crystal & system & theory & remark & radius of the largest interstitial hole, to the nearest nucleus [Å] \\
\hline
asymmetric 40.5° grain boundary (5 -14 3)/(-5 -13 6) (Σ23) in CsCl-type RhAl & - & r²SCAN & - & 2.18 \\
(011) twin boundary of C54-type TiSi2 & with a the shortest axis and c the longest & r²SCAN & - & 2.19 \\
Σ7 (321)[-111] symmetric tilt grain boundary in fcc Ag & - & r²SCAN & - & 2.28 \\
Σ7 (21-30) twin boundary in WC-type TaN & - & r²SCAN & a lower structure may exist & 2.34 \\
Σ77 (8-23)[11-2] symmetric tilt grain boundary in CsCl-type RuAl & - & r²SCAN & - & 2.24 \\
Σ51 (1 1 10)[1-10] symmetric tilt grain boundary in bcc W & - & r²SCAN & - & 2.25 \\
(323) twin boundary of C11b-MoSi2 & - & r²SCAN & - & 2.05 \\
the Σ11 (441)/(-2-25)[1-10] asymmetric tilt grain boundary in diamond-cubic Si & - & r²SCAN & - & 2.67 \\
Σ3 (22-1)/(001)[1-10] asymmetric tilt grain boundary in fluorite NiSi2 & - & r²SCAN & - & 2.33 \\
Σ29 (423)[11-2] symmetric tilt grain boundary in bcc Ta & - & r²SCAN & - & 2.14 \\
Σ13 (31-40)[0001] symmetric tilt grain boundary in hcp Re & - & r²SCAN & - & 2.20 \\
the Σ51 (117)[1-10] symmetric tilt grain boundary in rock-salt TiC & - & r²SCAN & - & 2.34 \\
the Σ13 (320)[001] symmetric tilt grain boundary in bcc Nb & - & r²SCAN & - & 2.08 \\
asymmetric 81° grain boundary (5 -2 2)/(-9 5 -6) in L10 TiAl & - & r²SCAN & without spin, though a magnetic state lies lower & 2.32 \\
Σ59 (553)[1-10] symmetric tilt grain boundary in rock-salt HfN & - & r²SCAN & a lower structure may exist; may depend on the cell's size & 2.22 \\
(31-43) twin in MoP (WC prototype) & - & r²SCAN & - & 2.18 \\
Σ9 (221)[1-10] symmetric tilt grain boundary in diamond-cubic Ge & - & r²SCAN & - & 2.74 \\
the asymmetric 51.7° grain boundary (6 -8 5)/(2 0 -1) (Σ25) in fcc Rh & - & r²SCAN & - & 2.20 \\
asymmetric 50.1° grain boundary (2 -3 0)/(-2 8 -7) (Σ39) in fcc Cu & - & r²SCAN & a lower structure may exist & 2.10 \\
Σ51 (772)[1-10] symmetric tilt grain boundary in bcc Mo & - & r²SCAN & - & 2.14 \\
Σ51 (551)[1-10] symmetric tilt grain boundary in rock-salt MgO & - & r²SCAN & a lower structure may exist & 1.98 \\
(10-12) twin plane in WC-type WC & - & r²SCAN & - & 2.05 \\
(310) twin in NiSi (MnP prototype) & - & r²SCAN & - & 2.08 \\
the Σ65 (810)[001] symmetric tilt grain boundary in fcc Ir & - & r²SCAN & - & 2.39 \\
(6 -1 -5 -9)/(-2 5 -3 -11) asymmetric grain boundary (57°) in hcp Ru & - & r²SCAN & - & 2.12 \\
Σ11 (113)[1-10] symmetric tilt grain boundary in L12 Al3Sc & - & r²SCAN & - & 2.23 \\
Σ13(510)[001] symmetric tilt GB in fcc Au & - & r²SCAN & - & 2.31 \\
asymmetric 52.2° grain boundary (5 -11 3)/(-5 -9 7) (Σ31) in fluorite CoSi2 & - & r²SCAN & may depend on the cell's size & 2.28 \\
Σ7 (21-30)[0001] symmetric tilt grain boundary in AlB2-type TiB2 & - & r²SCAN & - & 1.76 \\
bcc Fe Σ11[1-10](113) symmetric tilt GB & - & r²SCAN & r2SCAN probably overstates its magnetism & 1.92 \\
(431) twin boundary in θ-CuAl2 & - & r²SCAN & - & 2.02 \\
Σ19 (331)[1-10] symmetric tilt grain boundary in rock-salt ZrN & - & r²SCAN & - & 2.19 \\